{"compound": "monoclinic Ga2O3", "system": "Pb_{Ga}, 6-fold O-coordinated Ga site, mean distance 2.00 Å, total magnetic moment 0 μB for q = +1 and 1 μB for q = 0", "method": "r2SCAN", "remark": "one charge is never the lowest (negative U); from an extrapolated curve; such barriers missed their lab check, and real ones can be far lower", "classical electron capture barrier at charge +1 from the configuration coordinate diagram [eV]": 0.05, "Marcus barrier for conduction-band electron capture by the +1 charge state [eV]": 0.06}
{"compound": "hafnon (HfSiO4)", "system": "Cu_{Hf}, total magnetic moment 1 μB for q = -2 and 0 μB for q = -3", "method": "DD-r2SCAN", "remark": "such barriers missed their lab check, and real ones can be far lower", "classical electron capture barrier at charge -2 from the configuration coordinate diagram [eV]": 0.37, "Marcus barrier for conduction-band electron capture by the -2 charge state [eV]": 0.34}
{"compound": "2H-AlN", "system": "Na_{Al}, total magnetic moment 1 μB for q = -1 and 0 μB for q = -2", "method": "DD-r2SCAN", "remark": "from an extrapolated curve; such barriers missed their lab check, and real ones can be far lower", "Eb,p (classical, CC diagram, q = -2 before capture) [eV]": 1.07}
{"compound": "4H-SiC", "system": "S_{C}–C_{i} complex, C(h) site, total magnetization 1 μ_B (q = +1) and 0 μ_B (q = 0), metastable structure at q = 0", "method": "HSE06", "remark": "from an extrapolated curve; such barriers missed their lab check, and real ones can be far lower", "Eb,p (classical, CC diagram, q = 0 before capture) [eV]": 0.98}
{"compound": "CuAu-I ordered In0.5Ga0.5As", "space_group": "P-4m2", "system": "Cu_{Ga}, total magnetic moment 1 μB for q = -1 and 0 μB for q = -2", "method": "r2SCAN", "remark": "one charge would lose its carrier to a band; from an extrapolated curve; such barriers missed their lab check, and real ones can be far lower", "classical electron capture barrier at charge -1 from the configuration coordinate diagram [eV]": 0.08, "Eb,p (classical, CC diagram, q = -2 before capture) [eV]": 0.40}
{"compound": "zinc-blende GaAs", "space_group": "F-43m", "system": "Pd on Ga's site, net spin 3 μB at charge 0 and 2 μB at charge -1", "method": "HSE06", "remark": "the spin is unsure; from an extrapolated curve; such barriers missed their lab check, and real ones can be far lower", "classical electron capture barrier at charge 0 from the configuration coordinate diagram [eV]": 0.86, "Eb,p (classical, CC diagram, q = -1 before capture) [eV]": 0.26}
{"compound": "monoclinic HfO2", "system": "N_{O}–V_{O} complex, 4-fold Hf-coordinated O site (mean distance 2.20 Å) and 4-fold Hf-coordinated O site (mean distance 2.20 Å), total magnetic moment 1 μB for q = 0 and 0 μB for q = -1, metastable configuration for q = 0", "method": "r2SCAN", "remark": "the host also self-traps holes; such barriers missed their lab check, and real ones can be far lower", "Eb,p (classical, CC diagram, q = -1 before capture) [eV]": 1.61, "Marcus barrier for hole capture in charge state -1 [eV]": 1.53}
{"compound": "fluorite CaF2", "system": "O_{F}, total magnetic moment 1 μB for q = 0 and 0 μB for q = -1", "method": "HISS", "remark": "from an extrapolated curve; such barriers missed their lab check, and real ones can be far lower", "Eb,p (classical, CC diagram, q = -1 before capture) [eV]": 1.44}
{"compound": "α-quartz SiO2", "system": "B_{Si}–Cu_{i} complex, N↑ − N↓ equivalent to 1 μB at q = -1 and 0 μB at q = -2, higher-lying local minimum at q = -1", "method": "r2SCAN", "remark": "it has rearranged away from the named sites; one charge is never the lowest (negative U); such barriers missed their lab check, and real ones can be far lower", "classical electron capture barrier at charge -1 from the configuration coordinate diagram [eV]": 0.82, "Marcus barrier for conduction-band electron capture by the -1 charge state [eV]": 0.56, "Marcus barrier for hole capture in charge state -2 [eV]": 1.94}
{"compound": "zinc-blende ZnSe", "space_group": "F-43m", "system": "vacancy of Se, net spin 1 μB at charge +1 and 0 μB at charge 0", "method": "DD-r2SCAN", "remark": "one charge is never the lowest (negative U); one vibration describes it poorly; such barriers missed their lab check, and real ones can be far lower", "classical electron capture barrier at charge +1 from the configuration coordinate diagram [eV]": 0.05}
{"compound": "zinc-blende ZnS", "space_group": "F-43m", "system": "P on S's site, net spin 0 μB at charge +3 and 1 μB at charge +2", "method": "DD-r2SCAN", "remark": "it has rearranged away from the named sites; one charge is never the lowest (negative U); one vibration describes it poorly; from an extrapolated curve; such barriers missed their lab check, and real ones can be far lower", "classical electron capture barrier at charge +3 from the configuration coordinate diagram [eV]": 0.95}
{"compound": "wurtzite GaN", "system": "S_{N}–Sn_{Ga} complex, N↑ − N↓ equivalent to 0 μB at q = +2 and 1 μB at q = +1, higher-lying local minimum at q = +2", "method": "HSE06", "remark": "the pair isn't bound at some charges; such barriers missed their lab check, and real ones can be far lower", "Eb,p (classical, CC diagram, q = +1 before capture) [eV]": 1.78}
{"compound": "monoclinic InGaZnO4", "space_group": "P2/m", "system": "Ga_{Zn}–W_{In} complex, cation-ordered model, 6-fold O-coordinated In site, mean neighbour distance 2.19 Å, spin moment 1 μB at charge +3 and 2 μB at charge +2", "method": "r2SCAN", "remark": "the pair isn't bound at some charges; from an extrapolated curve; such barriers missed their lab check, and real ones can be far lower", "classical electron capture barrier at charge +3 from the configuration coordinate diagram [eV]": 0.08, "Marcus barrier for conduction-band electron capture by the +3 charge state [eV]": 0.09, "Marcus barrier for hole capture in charge state +2 [eV]": 0.17}
{"compound": "cubic MgO", "space_group": "Fm-3m", "system": "Pt_{Mg}, total magnetic moment 0 μB for q = +2 and 1 μB for q = +1", "method": "DD-r2SCAN", "remark": "the carrier changes its orbital on the way; from an extrapolated curve; such barriers missed their lab check, and real ones can be far lower", "classical electron capture barrier at charge +2 from the configuration coordinate diagram [eV]": 1.53}
{"compound": "diamond cubic Si", "space_group": "Fd-3m", "system": "O on Si's site, net spin 1 μB at charge +1 and 0 μB at charge 0", "method": "r2SCAN", "remark": "it has rearranged away from the named sites; a lower electronic state was found; one charge would lose its carrier to a band; such barriers missed their lab check, and real ones can be far lower", "Eb,p (classical, CC diagram, q = 0 before capture) [eV]": 0.14}
{"compound": "HfZrO4", "space_group": "Pc", "system": "Y on Zr's site next to interstitial H, net spin 1 μB at charge -1 and 0 μB at charge -2, in a metastable form at charge -1", "method": "DD-r2SCAN", "remark": "one charge is never the lowest (negative U); the host also self-traps holes; such barriers missed their lab check, and real ones can be far lower", "Eb,p (classical, CC diagram, q = -2 before capture) [eV]": 0.30, "Marcus barrier for hole capture in charge state -2 [eV]": 0.04}